Crystal	Space group	Case	Functional	Remark	Result
MoOCl4 on the bare ruthenium (0001) surface	-	coverage 0.99 per nm², reacted: split into MoOCl (on Ru) and 3 × Cl (on Ru), 3 Mo-Cl bonds opened	r2SCAN+rVV10	this method missed its lab check	reactive adsorption energy E_ads vs. gas-phase adsorbate (more negative = stronger binding) -6.54 eV
WC	P-6m2	Ni on C's site, rich limits set by the pure elements or spontaneous vacancies, ignoring other compounds	optB86b-vdW on r2SCAN geometries	not checked against measurements	solution energy of Ni under W-rich conditions, relative to bulk Ni 4.92 eV; solution energy of Ni under C-rich conditions, relative to bulk Ni 5.41 eV